{"compound": "amorphous SiC:H dielectric whose H atomic fraction is 42% (represented by Si₄₀C₄₄H₆₀)", "system": "reaction Si-H + H2 → Si-H + H2 of one molecule with one Si-H bond, single site chosen for low TS energy, bond length: 1.47 Å, attacked Si coordination: 1 H + 3 C, leaving H coordination: 1 Si", "method": "r²SCAN+rVV10", "remark": "this method missed its lab check on reaction energies; the glass is a bond-switching model; an exchange, so it measures only a rearrangement of the glass", "reaction Gibbs energy including by-product desorption to the gas phase at 25 °C and 1 bar of each gas [eV]": 0.00, "reaction Gibbs energy including by-product desorption to the gas phase at 400 °C and 1 bar of each gas [eV]": 0.00, "reaction Gibbs energy including by-product desorption to the gas phase at 900 °C and 1 bar of each gas [eV]": 0.00}
{"compound": "methylated silica glass (SiCOH) with three Si atoms per methyl group (simulation cell Si₃₀C₁₀O₅₅H₃₀)", "system": "reaction Si-O + HF → Si-F + H-O of one molecule with one Si-O bond, for one representative 1.62 Å Si–O bond, attacked Si coordinated by 4 O, leaving O by 2 Si, Si–O–Si angle 132°", "method": "r²SCAN+rVV10", "remark": "this method missed its lab check on reaction energies; the glass is a bond-switching model", "reaction free energy (25 °C, 1 bar of each gas) [eV]": 0.30, "reaction free energy (400 °C, 1 bar of each gas) [eV]": 0.84, "reaction free energy (900 °C, 1 bar of each gas) [eV]": 1.52}
{"compound": "amorphous SiO₂ (OH/Si = 1/6, modeled as Si₃₆O₇₅H₆)", "system": "reaction Si-OH + H2 → Si-H + H2O of one molecule with one Si-OH bond, at a representative 1.62 Å Si–O bond, with the attacked Si coordinated by 4 O, and the leaving O by 1 H and 1 Si at 116° to that bond", "method": "r²SCAN+rVV10", "remark": "this method missed its lab check on reaction energies; the glass is a bond-switching model", "reaction Gibbs energy including by-product desorption to the gas phase at 25 °C and 1 bar of each gas [eV]": 1.25, "reaction Gibbs energy including by-product desorption to the gas phase at 400 °C and 1 bar of each gas [eV]": 1.15, "reaction Gibbs energy including by-product desorption to the gas phase at 900 °C and 1 bar of each gas [eV]": 1.07}
{"compound": "non-crystalline SiCN hydrogenated to 39 at.% H (cell formula Si₃₆N₂₂C₂₈H₅₄)", "system": "reaction Si-H + HCl → Si-Cl + H2 of one molecule with one Si-H bond, at one 1.5 Å bond picked for a low product, with the attacked Si bonded to 1 H, 1 N and 2 C, and the leaving H to 1 Si", "method": "r²SCAN+rVV10", "remark": "this method missed its lab check on reaction energies; the glass is a bond-switching model", "reaction Gibbs energy including by-product desorption to the gas phase at 25 °C and 1 bar of each gas [eV]": -1.20, "reaction Gibbs energy including by-product desorption to the gas phase at 400 °C and 1 bar of each gas [eV]": -1.12, "reaction Gibbs energy including by-product desorption to the gas phase at 900 °C and 1 bar of each gas [eV]": -1.04}